Computed values

lead(II) oxide (PbO) (Pmn21, #31), -0.75% equibiaxial strain in (010); r2SCAN+rVV10; energy relative to the unstrained structure: 0.778 meV atom⁻¹; mean in-plane normal stress in the tension-positive convention: -0.634 GPa
Pb2SeTe (R-3m, #166), -1% equibiaxial strain in (0001); DFT (PBEsol); energy relative to the unstrained structure: 1.302 meV atom⁻¹; mean in-plane normal stress in the tension-positive convention: -0.689 GPa
In2AlP3 (P3m1, #156), -1% equibiaxial strain in (11-20); PET-OMat-S (machine-learned potential); energy relative to the unstrained structure: 2.074 meV atom⁻¹; mean in-plane normal stress in the tension-positive convention: -1.359 GPa
Ga3AlO6 (Cm), +1% uniaxial strain along [010]; GFN1-xTB (tight binding); energy relative to the unstrained structure: 0.463 meV atom⁻¹; applied uniaxial stress (σ > 0 for tension): 1.347 GPa